First-principles data

monoclinic Bi6CeLa2Sn3 (space group C2/m)
functional: DFT (PBEsol)
mean separation ⟨d⟩ between lanthanum and its 12 closest neighbors: 3.438 Å
mean separation ⟨d⟩ between cerium and its 12 closest neighbors: 3.408 Å

monoclinic As4LaPd4Sr3 (space group C2/m)
functional: r2SCAN meta-GGA
mean separation ⟨d⟩ between lanthanum and its 12 closest neighbors: 3.270 Å
mean separation ⟨d⟩ between strontium and its 12 closest neighbors: 3.317 Å